Simulation summary

[DFT-r2SCAN] HfZrO4 (hafnium zirconate) in Pc, lanthanum–tantalum complex (La_{Hf}–Ta_{Hf}), polar orthorhombic phase, alternating Hf/Zr (001) layers, charge state -2 (remark: such values missed their lab check, which had only other elements; the ground state's spin is unsure): initial-state Zr 3d core-level binding energy shift relative to the pristine crystal for an atom 2.9 Å from the defect center = -0.90 eV, initial-state Zr 3d core-level binding energy shift relative to the pristine crystal for an atom 3.2 Å from the defect center = -0.15 eV, initial-state Zr 3d core-level binding energy shift relative to the pristine crystal for an atom 4.7 Å from the defect center = -0.45 eV